DFT results

PBEsol ΔSCF on r2SCAN+rVV10 geometries run on silylated SiO2 (α-cristobalite, (101) face) with 2.4 –OSi(CH₃)₃ and 2.4 residual OH per nm², C atom (in a molecule with no bond to the surface; bonded to 3 H and C; 2.2 Å above the adsorbate-free surface's top heavy atom) of intact adsorbed Hf(MeCp)2Me(OMe), θ = 0.61 nm⁻² (remark: not checked against measurements; one of several forms of this termination) finished: core-level C 1s binding-energy shift (relative to C bonded to 3 H and C in gaseous Hf(MeCp)2Me(OMe)) = -0.81 eV
r2SCAN ΔSCF on r2SCAN+rVV10 geometries run on hydroxylated α-Al2O3(0001) surface with 15.3 bridging OH groups per nm², C atom (in a molecule with no bond to the surface; bonded to O and 2 C; one of 2 alike) of intact adsorbed 2,2,6,6-tetramethyl-3,5-heptanedione (enol), θ = 0.73 nm⁻² (remark: not checked against measurements; less sure, as electrons probably drifted into a level that the hole pulls down) finished: core-level C 1s binding-energy shift (relative to C bonded to O and 2 C in gaseous Hthd, a mean over 2 such atoms) = -0.35 eV, final-state (screening) part of the C 1s shift (relative to C bonded to O and 2 C in gaseous Hthd, a mean over 2 such atoms) = -0.69 eV
r2SCAN ΔSCF on r2SCAN+rVV10 geometries run on AlN(10-10) (clean surface), C atom (in C6H14N; bonded to 3 H and C; C-C 1.54 Å; one of 2 alike) of the adsorbed product of the step SiH3(NiPr2) → SiH3* + NiPr2*, θ = 1.08 nm⁻² (remark: not checked against measurements; the product may have lower forms) finished: C 1s core-electron binding energy shift (ΔCEBE) relative to C bound to 3 H and C in an isolated SiH3(NiPr2) molecule = -0.49 eV, C 1s chemical shift in the initial-state approximation, referenced to carbon bonded to 3 H and one C in the free SiH3(NiPr2) molecule = 0.60 eV, relaxation contribution to the C 1s chemical shift, referenced to carbon bonded to 3 H and one C in the free SiH3(NiPr2) molecule = -1.09 eV
HSE06 ΔSCF on r2SCAN+rVV10 geometries run on Si(100)-(2×1) with the dangling bond of every dimer atom saturated by one H, C atom (in C5HCuF6O2; bonded to O and 2 C; one of 2 alike) of the adsorbed product of the step Si-H* + Cu(hfac)2 → Si-Cu(hfac)* + Hhfac, θ = 0.85 nm⁻² (remark: not checked against measurements; the product may have lower forms; less sure, as electrons probably drifted into a level that the hole pulls down) finished: C 1s core-level shift with respect to C bound to 4 H atoms in gaseous CH4 = 1.12 eV
HSE06 ΔSCF run on heterostructure of SiO2 on 4H-SiC with (11-20) substrate orientation, C atom (bonded to 1 H at 1.10 Å and 3 Si at 1.85 to 1.86 Å; bonded to the added H; 0.7 Å into the 4H-SiC from the interface) at a Si vacancy with added 2 H (charge -1; spin moment 1 μB; 2.1 Å into the 4H-SiC from the interface) in a stack (remark: atoms' shifts narrowly missed their lab check; one small model of the interface; the mean of any spin-split line) finished: C 1s core-level shift relative to the same atom in the defect-free structure = -0.62 eV
PBEsol ΔSCF on r2SCAN+rVV10 geometries run on (0001) surface of β-Si3N4 with NH2 and NH coverages of 6.0 and 6.0 nm⁻², C atom (in a molecule with no bond to the surface; bonded to 2 H, O and C) of intact adsorbed BuOH, θ = 0.67 nm⁻² (remark: not checked against measurements) finished: core-level C 1s binding-energy shift (relative to C bonded to 2 H, O and C in gaseous BuOH) = -1.64 eV
HSE06 ΔSCF on r2SCAN+rVV10 geometries run on bare TiO2 anatase (101) surface, C atom (bonded to 3 H and C) of intact adsorbed EtCOOH, θ = 0.86 nm⁻² (remark: not checked against measurements) finished: C 1s XPS binding-energy shift relative to C bonded to 3 H and C in propionic acid vapor = -0.37 eV
r2SCAN ΔSCF on r2SCAN+rVV10 geometries run on pristine aluminum (111) substrate, C atom (bonded to 3 H and N; one of 6 alike) of intact adsorbed ZrCp(NMe2)3, θ = 0.91 nm⁻² (remark: not checked against measurements; partly dissociated, with a bond stretched by over 18%; the hole is probably overscreened in this small cell) finished: C 1s binding energy plus the adsorbate-free surface's work function, minus the 1s binding energy of C bonded to 3 H and N in gas-phase ZrCp(NMe2)3 = -0.99 eV, final-state (screening) part of the C 1s shift (relative to C bonded to 3 H and N in gaseous ZrCp(NMe2)3, after adding the adsorbate-free surface's work function) = -2.02 eV